Simulation summary

Q: What does HSE06 ΔSCF on r2SCAN+rVV10 geometries give for a C atom (in C12H34HfN4; bonded to 3 H and N; C-N 1.48 Å; one of 3 alike) of reacted Hf(NEtMe)4 (turned into C12H34HfN4 (with H2 from the slab, on O)) on hydroxylated α-cristobalite SiO$_{2}$(101) (single silanols, 4.9 OH/nm²) (θ = 0.61 nm⁻²) (remark: not checked against measurements; other products may be lower)?
A: The C 1s core-electron binding energy (CEBE) relative to that of C with 3 H and one N as bonded neighbors in the free TEMAH molecule is 0.70 eV.